Formula & Symmetry & Case & Theory & Remark & Result & experiment \\
\hline
Cu2LaNi (110) surface & P-1, #2 & 12.1 Å film & LDA & - & density of states within about 0.2 eV of the Fermi level 0.519 states/eV per atom & - \\
Co3RhSc2Sn2 & Fmmm, #69 & - & r²SCAN & - & density 8.128 g/cm³; mean distance to the nearest neighbour 2.710 Å; lattice constant a 6.479 Å; lattice constant b 8.690 Å; lattice constant c 8.811 Å; mean distance from Co to its 8 nearest neighbours 2.722 Å & - \\
Pt3Sn4 (001) surface & C2/m, #12 & 5.4 Å film & r²SCAN & - & mean distance to the nearest neighbour 2.691 Å; distance between the film's outermost nuclei 3.361 Å; shortest distance between two atoms 2.650 Å & - \\
CaNi2P4 & Fddd & (100) surface, 5.1 Å film & PBEsol & - & work function 4.39 eV & - \\
NSnY2 (11-20) surface & R-3m, #166 & 3.5 Å film & PBEsol & - & density of states within about 0.2 eV of the Fermi level 0.434 states/eV per atom & - \\
Pt7Sb & Fm-3m, #225 & neutral Pt vacancy (V_Pt) (next to 10 Pt and 2 Sb), 32-atom cell, Pt-rich & PET-OMAD-S (machine-learned potential) & - & defect formation energy 0.74 eV & - \\
Zr6RuSi2 & P-62m & - & r²SCAN+SOC & - & density of states within about 0.4 eV of the Fermi level 0.953 states/eV per atom & - \\
RuTi3 (110) surface & Fm-3m, #225 & 8.8 Å film & HSE06 & - & work function 4.23 eV & - \\
CMo6N7Nb2 & P3m1, #156 & - & WC & - & density of states within about 0.4 eV of the Fermi level 0.333 states/eV per atom & - \\
S2SeTe3Zn6 & Cm, #8 & - & r²SCAN & - & energy of formation -0.70 eV per atom & - \\
SrMg6Ge2 & P4/mmm & - & MS-B86bl & - & density of states within about 0.4 eV of the Fermi level 0.328 states/eV per atom & - \\
Cd7S4Se3 & R3m, #160 & neutral S vacancy (V_S) (site 3 of 4), 42-atom cell, from the pure elements & GAM & doubtful: it includes the strain energy of another functional's geometry & defect formation energy 1.81 eV & - \\
Ga2PdRu (110) surface & Fm-3m, #225 & 6.4 Å film & HSEsol & doubtful & density of states within about 0.2 eV of the Fermi level 0.350 states/eV per atom & - \\
AlCrF6 & R-3, #148 & neutral Cu at an interstitial site (Cu_i), 32-atom cell & optB88-vdW & - & computed widest gap near the Fermi level 0.982 eV; computed gap between filled and empty levels 0.000 eV & - \\
SbSc5Se4 (010) surface & Immm, #71 & 9.7 Å film & r²SCAN & - & density of states within about 0.2 eV of the Fermi level 0.673 states/eV per atom & - \\
Ba3MnO9Sn2 & P-3m1, #164 & substitutional Nb on the Sn site (Nb_Sn), 1 in 4 & SOGGA & - & net spin moment of the cell 7.002 μB; largest spin moment on one atom 3.179 μB & - \\
Mg2CdO3 & Cc & (010) surface, 5.0 Å film & PBEsol & - & electron affinity 3.55 eV & - \\
ordered In0.25Ga0.5Al0.25P & Pm, #6 & substitutional Hg on the In site (Hg_In), 1 in 4 & PBEsol & - & substitution energy 1.31 eV & - \\
As5Ga4In3P2 & Cm, #8 & - & HSE06 & - & shear modulus (Hill average) 40.50 GPa; Young's modulus (Hill average) 101.5 GPa; Poisson's ratio (Hill average) 0.253; Vickers hardness (empirical estimate) 6.116 GPa; longitudinal speed of sound in a polycrystal 4.876 km/s; transverse speed of sound in a polycrystal 2.806 km/s & - \\
A15 trivanadium silicide & Pm-3n, #223 & - & PBEsol & doubtful: the cell is unstable against strain in DFT & bulk modulus 208 GPa & bulk modulus 177 GPa \\
ordered AlP0.75As0.25 & P3m1, #156 & - & r²SCAN & - & lattice constant a 3.898 Å; lattice constant c 12.81 Å & - \\
Bi2Pd (110) surface & Fm-3m, #225 & 14.3 Å film & HSE06 & doubtful: it includes the strain energy of another functional's geometry & surface energy 0.57 J/m² & - \\
ordered BaSe0.5Te0.5 (001) surface & Pmmn, #59 & 9.6 Å film & HSE06 & - & surface energy 0.51 J/m² & - \\
ordered PbS0.5Se0.375Te0.125 & P-1, #2 & neutral S vacancy (V_S) (site 2 of 2), 32-atom cell, from the pure elements & HSE06 & doubtful: it includes the strain energy of another functional's geometry & defect formation energy 2.23 eV & - \\